Simulation summary

At the rSCAN level, monoclinic Al3As2GaSb2 (C2) (remark: doubtful: it includes the strain energy of another functional's geometry) shows an E_mix (ref. Al2AsSb and Ga2AsSb, both I-42d) of 2.431 meV/atom.